Computed values

We ran r2SCAN on RuAl₂B₆ (R3̄m) and found that its average DOS within approximately ±0.2 eV of the Fermi level is 0.436 states/eV per atom.
When CsBa₂Br₅ (I4/mcm) (in the CsPb₂Br₅ lattice) is calculated with HSE06@PBE, the calculated direct band gap is 5.408 eV.
We ran PBE+D3 on ordered HgS₀.₂₅Te₀.₅Se₀.₂₅ (Pmm2) and found that its calculated band gap is 0.00 eV.
When In₅NP₃As (P1) (ordered Cm structure) is calculated with PBE+D3(BJ), the volume per atom is 24.0 Å^3/atom.
We ran r2SCAN on LaSr2NbO6 (P4/mmm) and found that its density is 5.175 g/cm3, its avg. NN distance rNN is 2.255 Å, its a is 4.327 Å, its unit-cell parameter c is 8.620 Å and its avg. NN distance at the Sr site (12 neighbors) is 3.060 Å.
When ordered Hf₀.₅Zr₀.₅TaTe₄ (P2/m) (-1.2% uniaxial strain parallel to [010]) is calculated with r2SCAN+D3(BJ), the distance from Hf to its farthest first-shell neighbor is 2.857 Å and the mean lateral strain ε_lat is 0.288 %.
When ordered MoSe₀.₇₅Te₁.₂₅ (P3m1) is calculated with rSCAN (remark: doubtful: it includes the strain energy of another functional's geometry), the formation energy per atom is -0.46 eV/atom.
We ran r2SCAN on LiZrNbAg (Pmm2) and found that its average DOS within approximately ±0.2 eV of the Fermi level is 0.854 states/eV per atom.